First-principles data

| formula | space group | case | method | computed band gap [eV] |
|---|---|---|---|---|
| trigonal InGaAl2P4 | No. 156 | P3m1 atomic arrangement with 10% mixed pairs | DFT-HSE06 | 1.88 |